First-principles data

crystal	functional	remark	thermochemical threshold at 0 K [eV]
dissociative attachment process e + NbF4 → F + NbF3⁻ in the gas phase	PBE0-D3(BJ)//ωB97X-D3(BJ)	not checked against measurements; a ground state's spin is unsure	4.68
reaction Ir(PF3)4(g) + e⁻ → Ir(PF3)3⁻(g) + PF3(g)	B2GP-PLYP-D3(BJ)//ωB97X-D3(BJ)	not checked against measurements	-1.53
gas-phase DEA reaction SiHClBrI + e⁻ → SiHClI + Br⁻	PBE0-D3(BJ)//ωB97X-D3(BJ)	not checked against measurements	0.52
negative-ion formation pathway Ru(OH) + e⁻ → OH⁻ + Ru in the gas phase	r2SCAN-D4//ωB97X-D3(BJ)	not checked against measurements; an atom's spin-orbit lowering may be too small	1.74